First-principles data

## Zr₃Co₂Au in P4/mmm
HSE12s results
magnetic moment per atom: 0.45 μB per atom

## 4H-niobium diselenide, Si atom occupying a Se lattice site (Si(Se)) (site 4 of 4), 12.5% Si doping
GFN1-xTB (tight binding) results
density of states within about 0.4 eV of the Fermi energy: 1.036 states/eV per atom

## Sc₆Sb₅Te in C2/m
hybrid DFT (HSE06) results
calculated electronic band gap: 0.00 eV

## Al₈PAs₅Sb₂ in Cm, neutral Al vacancy (V(Al)) (site 1 of 8), relative to the pure elements, supercell of 32 atoms
DFT (PBEsol) results
remark: doubtful
formation energy: 3.21 eV

## Sc₂InAl₂N₅ in Imm2, (010)-oriented surface, 6.6 Å slab
DFT (PBEsol) results
calculated electronic band gap: 1.52 eV

## Mn₃V₉Si₄ in Pm3̄m
DFT (PBEsol) results
remark: doubtful: the cell and its end members may not have kept one structure
ΔH_mix relative to Mn₃Si (Fm3̄m) and V₃Si (Fm3̄m): 48.16 meV/atom

## ScIn₂Ga₃N₆ in P3m1
hybrid DFT (HSE06) results
calculated largest gap near E_F: 1.633 eV
calculated energy gap between occupied and unoccupied states: 1.633 eV

## Hf3Zr3TaN8 in R-3m
vdW-DF3-opt1 results
density of states within about 0.4 eV of the Fermi energy: 0.290 states/eV per atom

## Sr2Au4AgZn3 in C222, Ni substituting for Zn (5-fold site), 1 in 9
DFT (r2SCAN) results
substitution energy E_sub: 0.87 eV

## Ta₂RuNiSn₂ in I4̄2d, (110)-oriented surface, 4.3 Å slab
DFT (r2SCAN) results
average nearest-neighbor distance ⟨d_NN⟩: 2.470 angstrom
z_max − z_min of the slab's atomic positions: 2.701 angstrom
shortest interatomic contact: 2.363 angstrom

## Pb₂SnS₃, (100) slab, parent-cubic {110} orientation, thickness of about 8 Å, with replacement of the outermost lead by zinc
rVV10 results
electron affinity χ: 4.44 eV

## SrPdZnGa in R3m, La atom occupying a Sr lattice site (La(Sr)), on 1 of 8 sublattice sites
MACE-MPA-0 (machine-learned potential) results
substitution energy E_sub: -0.23 eV